First-principles data

Nb$_3$C$_2$N [P6$_3$/mcm, #193] by r2SCAN meta-GGA → density 7.97 g/cm³, energy above competing phases 67 meV/atom, cohesive energy 7.36 eV/atom, states at Fermi level 0.48 per eV per atom
Mn$_3$Sr$_4$O$_9$ [Immm, #71] by r2SCAN+U → density 5.30 g/cm³, energy above competing phases 40 meV/atom, states at Fermi level 0.06 per eV per atom
Be$_4$NiNb [Cmmm, #65] by r2SCAN meta-GGA → density 5.23 g/cm³, energy above competing phases 62 meV/atom, cohesive energy 4.65 eV/atom, states at Fermi level 0.38 per eV per atom
MnNiO$_3$ [R3c, #161] by r2SCAN+U → density 5.72 g/cm³, energy above competing phases 72 meV/atom
W$_2$Ba$_4$LiN$_7$ [P2/c, #13] by r2SCAN+rVV10 → density 6.65 g/cm³, energy above competing phases -45 meV/atom, cohesive energy 5.49 eV/atom
Yb2VO4 [P42/ncm] by HSE06 hybrid DFT → density 8.88 g/cm³
Ag$_2$Sr$_4$C$_6$Se$_5$ [R32, #155] by r2SCAN+rVV10 → density 4.88 g/cm³, energy above competing phases 51 meV/atom, cohesive energy 5.44 eV/atom, states at Fermi level 0.00 per eV per atom
LiOH·H$_2$O [Amm2, #38] by r2SCAN meta-GGA → density 1.50 g/cm³, energy above competing phases 149 meV/atom, cohesive energy 3.59 eV/atom; vs experimental value: LiOH(H2O) (monoclinic, C2/m): density = 1.51 g/cm³